Simulation summary

Within r²SCAN+rVV10, H2 adsorbed on bare cubic TaN(100), distorted (1.54 nm² cell) (remark: a structure isn't fully relaxed; the ideal slab's distortion is peculiar to this cell) is found to have a shortest distance from the molecule's H to the surface's Ta of 2.24 Å and a net Bader charge of the adsorbed molecule of 0.00 e. H2 adsorbed on a full inhibitor layer of trimethoxy(propyl)silane (bound by Si(nPr)(OMe)3 + H* → SiC5H13O2* + CH4O; 1.6 per nm²) on amorphous Ta2O5 with 4.7 OH per nm² (1.27 nm² cell) was studied in r²SCAN+rVV10 (remark: one patch of a glass that a learned potential made; the slab has a lower form), where its shortest distance from the molecule's H to the surface's Ta equals 3.21 Å and its net Bader charge of the adsorbed molecule equals 0.00 e.